First-principles data

r²SCAN predicts that Y5Sc3Sb6As2 in R-3m has a volume of 27.1 Å³ per atom.
PBEsol gives Rb3TaSe4 in I-43m a volume of 34.8 Å³ per atom.
SevenNet-0 (machine-learned potential) gives NbMoIr2Co4 in Cmmm a volume of 13.0 Å³ per atom.
PBEsol predicts that VPbGe in P3112 has a volume of 18.0 Å³ per atom.
r2SCAN+D3(BJ) predicts that SnPtSSe3 in Pm has a volume of 22.8 Å³ per atom.
MACE-MPA-0 (machine-learned potential) predicts that scheelite ErAsO4 has a volume of 11.9 Å³ per atom.
HISS gives Ca2NiAu3Ga4 in P-4m2 (ε_biax = +1.2% in the (100) plane) a volume of 19.6 Å³ per atom.
r²SCAN predicts that Ti2Co4AlIr in P4/mmm has a volume of 12.1 Å³ per atom.